Computed values

1. In₂AsP (110) with an YPt₂ overlayer: r2SCAN with HSE06 band edges (remark: this method failed its lab check) electron barrier -0.30 eV, hole barrier 1.05 eV
2. Cu(111) on TiO2(101) (anatase structure): r2SCAN+rVV10 with HSE06 band edges electron barrier 0.21 eV
3. Pt₃Sn (111) bonded to Sc₂Si₂O₇ (111): r2SCAN+rVV10 with HSE06 band edges electron barrier 2.65 eV
4. diamond (111) with a ScNi₂Ga overlayer: r2SCAN with HSE06 band edges (remark: this method failed its lab check) electron barrier 4.03 eV, hole barrier 1.26 eV
5. Si (100) with a Nb₃Pt overlayer: r2SCAN with HSE06 band edges (remark: this method failed its lab check) electron barrier 0.36 eV, hole barrier 0.76 eV
6. P-62m Pd2Si(0001) on P-3m1 ZrSe2(0001): r2SCAN+rVV10 with HSE06 band edges (remark: this method failed a lab check: a barrier's change between two metals on one substrate) electron barrier 0.15 eV, hole barrier 0.69 eV
7. Fe (110)/NbFeSb (110) Schottky contact: r2SCAN+rVV10 with HSE06 band edges (remark: this method failed a lab check: a barrier's change between two metals on one substrate) electron barrier 0.53 eV, hole barrier 0.73 eV
8. Si (100) with an Y₃Si₅ overlayer, with W segregated at the interface: r2SCAN with HSE06 band edges (remark: this method failed its lab check) electron barrier 0.47 eV, hole barrier 0.65 eV
9. Y₂C (101̄4)/MgGeP₂ (101) Schottky contact: r2SCAN+rVV10 with HSE06 band edges (remark: this method failed a lab check: a barrier's change between two metals on one substrate) electron barrier 0.60 eV, hole barrier 1.48 eV
10. 3C-SiC (100) with a PdIn overlayer: r2SCAN with HSE06 band edges (remark: this method failed its lab check) electron barrier 0.88 eV, hole barrier 1.35 eV
11. hexagonal Co (101̄0)/MnTe (101̄2) Schottky contact: r2SCAN+rVV10 with HSE06 band edges (remark: this method failed a lab check: a barrier's change between two metals on one substrate) electron barrier 0.69 eV, hole barrier 0.37 eV
12. VB2 on N-terminated diamond(001): r2SCAN with HSE06 band edges (remark: this method failed its lab check) electron barrier 3.14 eV, hole barrier 2.16 eV